Simulation summary

At the DFT-r2SCAN level, F on O's site in a stack of monoclinic ZrO2(010) between TiN(001) electrodes with 5.5 more O per nm² (in monoclinic ZrO2, 7.3 Å from the outermost electrode layer at interface 1, site with 3 Zr nearest neighbours, areal density 9.2×10¹³ cm⁻²) (remark: one site in one model) shows a defect charge state in electronic equilibrium with the electrode of 1 e, a ΔN_Bader of the electrode due to the defect (positive for electrons gained) of 0.37, a Bader partial charge of F of -0.81 e and a minimum bond length at the F atom (F–Zr bond) of 2.17 Å. At the LAK level, substitutional Cl on the O site in the Ti3AlC(001)/m-HfO2(001)/Ti3AlC(001) metal–insulator–metal stack (in monoclinic HfO2, 8.8 Å from the outermost electrode layer at interface 1, site with 3 Hf nearest neighbours, areal density 7.5×10¹³ cm⁻²) (remark: one site in one model) shows a defect charge state in electronic equilibrium with the electrode of 1 e. At the DFT-HSE06 level, an O vacancy in a stack of amorphous Al2O3 between Mo(110) electrodes with 6.2 more O per nm² (9.6 Å from the electrode's outer plane at interface 2, in the amorphous Al2O3, at a site bonded to 3 Al, 8.9×10¹³ per cm²) (remark: one site in one model) shows a defect charge state in electronic equilibrium with the electrode of 0.00 e and a minimum Al–Al separation across the vacancy of 2.48 Å. At the DFT-HSE06 level, interstitial O in a stack of a-SiO2 between Ru(0001) electrodes, O-enriched by 1.1 per nm² (5.8 Å from the outer electrode plane, interface 1, amorphous SiO2 region, 10.5×10¹³ per cm²) (remark: one site in one model; another charge is nearly as low; includes a false magnetism of the electrode) shows a defect charge state in electronic equilibrium with the electrode of 0.00 e, a ΔN_Bader of the electrode due to the defect (positive for electrons gained) of 0.00, a length of the O atom's shortest bond, to O of 1.45 Å and a Bader partial charge of O of -0.84 e. At the DFT-HSE06 level, V_O in the m-HfO2(010)/Mo(110) stack (two Mo(110) electrodes, O excess of 5.6 nm⁻²) (in monoclinic HfO2, 4.5 Å from the outermost electrode layer at interface 1, site with 3 Hf nearest neighbours, areal density 9.4×10¹³ cm⁻²) (remark: one site in one model; another charge is nearly as low) shows a defect charge state in electronic equilibrium with the electrode of 2 e, a ΔN_Bader of the electrode due to the defect (positive for electrons gained) of 0.95 and a minimum Hf–Hf separation across the vacancy of 3.65 Å. At the DFT-r2SCAN level, Al_Hf in a stack of (010)-oriented m-HfO2 between (001)-oriented TiN electrodes with an O excess of 7.5 nm⁻² (in monoclinic HfO2, 10.8 Å from the outermost electrode layer at interface 2, site with 7 O nearest neighbours, areal density 9.4×10¹³ cm⁻²) (remark: one site in one model) shows a defect charge state in electronic equilibrium with the electrode of -1 e, a ΔN_Bader of the electrode due to the defect (positive for electrons gained) of -0.36, a Bader partial charge of Al of 2.60 e and a minimum bond length at the Al atom (Al–O bond) of 1.86 Å.